* rutile GeO2, Ru_Ge defect, charge +1, spin 3/2, about D2h symmetry, nucleus: Ru with 6 O at 1.91 to 1.94 Å, part of the defect and with the most spin: HSE06 (remark: not checked against measurements) quadrupolar coupling constant of ruthenium-101 59.7 MHz, η_EFG 0.54